With PBEsol, we obtain for PbSrBa [F4̄3m] a Hill-averaged shear modulus G_H of 10.84 GPa, a modulus of elasticity (Hill average) of 27.94 GPa, an elastic stiffness c11 of 42.47 GPa, an elastic stiffness c12 of 11.94 GPa, an elastic stiffness c44 of 8.59 GPa and a ν_H of 0.289. With GFN1-xTB (tight binding), we obtain for Ga₄P₂AsSb [Pmm2] a Hill-averaged shear modulus G_H of 31.67 GPa, a modulus of elasticity (Hill average) of 81.31 GPa, a ν_H of 0.284, an empirical-model Hv of 4.782 GPa, a polycrystalline P-wave velocity of 4.778 km/s and a speed of sound (shear waves, polycrystal) of 2.626 km/s.